First-principles data

NbNi2Se3 (space group P21/m); r2SCAN; volume per atom: 20 A^3/atom
BaRh$_{2}$Cu (space group R3m); r2SCAN; volume per atom: 23 A^3/atom